Simulation summary

Task: estimate the r²SCAN result for tetragonal MnCo<sub>8</sub> (I4/mmm).
Answer: mean E<sub>vac</sub> for a set of vacancies 1.80 eV

Task: estimate the r²SCANh result for Al7HfTa16O48 (Fmmm).
Answer: theoretical energy band gap 1.12 eV

Q: What does r²SCAN give for the rhombohedral Sc<sub>4</sub>Ni<sub>3</sub>Ga (11-20) surface (R-3m) (remark: on (11−20), N next to Sc, H to Ni and Sc)?
A: The DFT-r2SCAN reaction barrier for NH<sub>3</sub> dissociation from the adsorbed molecular precursor is 0.60 eV, the r2SCAN final-state (FS) energy of NH<sub>3</sub> split into neighbouring adsorbates is -2.52 eV and the E<sub>TS</sub>(NH<sub>3</sub> dissociation, r²SCAN) is -0.429 eV.

Task: estimate the r²SCAN result for HoCu4Be (P-6m2).
Answer: volume 13.8 Å3/atom

Task: estimate the r²SCAN for the defects, against the other code's G0W0 band edges result for CdSnO3 (Pnma).
Answer: p-type pinning energy E<sub>pin</sub>(p) − E<sub>VBM</sub>(G₀W₀) 2.00 eV and n-type pinning energy below the G0W0 conduction band minimum -1.45 eV

Task: estimate the r²SCAN result for tetragonal ScMn<sub>2</sub>Al<sub>5</sub> (I4/mmm).
Answer: calculated density 3.89 g/cc, formation energy ΔE<sub>cp</sub> relative to the most competing phases 15 meV/atom, energy of cohesion 3.94 eV atom⁻¹ and Fermi-level density of states 0.35 per eV per atom

Task: estimate the GGA-PBEsol result for tetragonal ScHf<sub>4</sub>TaGe<sub>4</sub> (P4/m).
Answer: formation energy -0.73 eV atom⁻¹

Task: estimate the an optimally tuned hybrid (PBE-based, with a spin-orbit correction) result for dolomite-type MgSn(BO<sub>3</sub>)<sub>2</sub>.
Answer: min. direct gap minus E<sub>g</sub> (optimally tuned hybrid DFT) 0.08 eV

Q: What does r²SCAN give for the tetragonal Mg<sub>8</sub>Be<sub>7</sub>GeTe<sub>16</sub> (114) surface (I-4)?
A: The surface energy γ is 0.32 J/m2.

Task: estimate the the study of doping limits (r²SCAN, against HSE06's band edges) result for Li2HgSnTe4 (I-42m, no. 121).
Answer: n-type doping limit below the conduction band minimum 0.057 eV and p-type doping limit relative to the valence band maximum 0.61 eV

Task: estimate the r²SCAN result for Ga<sub>i</sub> in triclinic Ni<sub>2</sub>Pt<sub>3</sub> (P-1) (remark: with one Ni atom pushed out of its site).
Answer: relaxation volume Ω<sub>rel</sub> of an interstitial gallium atom 18.1 Å^3

Task: estimate the r²SCAN with spin-orbit coupling result for tetragonal Cd<sub>4</sub>TeSe<sub>2</sub>S (I-42m).
Answer: linear spin-splitting coefficient at the conduction band minimum (r2SCAN) 0.00 eV Å, Rashba contribution to the spin texture at the conduction band edge (r2SCAN) 0.00 % and ΔE<sub>valley</sub> (VBM, r2SCAN) 0.000 meV